DFT results

According to DFT-PBEsol, Ta2V2CN [P-3m1] has a computed band gap of 0.00 eV. Experiment gives Hf2InC (211 MAX phase, P63/mmc) a band gap of 0 eV (a metal, no gap). According to DFT-r2SCAN, Hf2InC [R-3m] has a computed band gap of 0.00 eV. At the DFT (LDA) level, RbAg2AuS2 [C2/m] (under biaxial strain of +0.8% in the (010) plane) shows a computed band gap of 1.52 eV. According to vdW-DF2, B2 IrAl has a computed band gap of 0.00 eV. At the DFT-HSE06 level, La2FeZnO6 [R-3] (external pressure of 10 GPa) (remark: doubtful) shows a computed band gap of 2.91 eV. At the DFT-HSE06 level, Li3H3ICl2Br3 [Cm] shows a computed band gap of 5.54 eV. According to r²SCAN+SOC, Hf2Al [I4/mcm] (on the lattice of Hf2Si) has a computed band gap of 0.00 eV. At the DFT-r2SCAN level, W2VSi2 [P4/mbm] shows a computed band gap of 0.00 eV. According to DFT (LDA), CoPd8 [I4/mmm] has a computed band gap of 0.00 eV. At the GW (G0W0 from HSE06) level, RbNaCaH4 [I4mm] shows a computed band gap of 5.96 eV. According to HSE12, Ti5W3 [P4/mmm] has a computed band gap of 0.00 eV. At the rVV10 level, Bi4Se4IBr3 [Cm] shows a computed band gap of 0.95 eV. At the WC level, CaMg2P2 [P-3m1] (-3.6% strain applied along the [0001] axis) shows a computed band gap of 1.09 eV. According to DFT-PBEsol, delta-Al3Ni2 [P-3m1] (-3% strain applied along the [11-20] axis) has a computed band gap of 0.00 eV. At the DFT-r2SCAN level, CaLu2AlO [P4/mmm] (on the lattice of CaY2AlO) shows a computed band gap of 0.00 eV. According to BLYP, LiCo2GaO4 [I-42m] (remark: not the ground state; doubtful: the gap is so narrow that the bands may be crossed or inverted) has a computed band gap of 0.02 eV. According to HISS, Sc2HgIn [Fm-3m] has a computed band gap of 0.00 eV. According to DFT-HSE06, Ta2NbC3 [Amm2] has a computed band gap of 0.00 eV. As measured, unstrained GaN (cubic, F-43m) has a band gap of 3.3 eV. According to MS-B86bl, zinc-blende GaN [F-43m] (-1.5% uniaxial strain along [111]) has a computed band gap of 1.73 eV. According to DFT-HSE06, V2Au [C2/m] (-2.4% [001] uniaxial strain, lateral dimensions fixed) has a computed band gap of 0.00 eV. According to DFT-r2SCAN, RhAl4 [R-3m] has a computed band gap of 0.00 eV. At the HSE03 level, YRh [P6_3/mmc] shows a computed band gap of 0.00 eV. According to DFT-PBEsol, Ti4CuAl5 [P-6m2] has a computed band gap of 0.00 eV. Measurements on unstrained AgGaSe2 (chalcopyrite, I-42d) find a band gap of 1.83 eV (300 K). According to rMGGAC, AgGaSe2 [P-4m2] (on the lattice of AgAlSe2) has a computed band gap of 1.02 eV.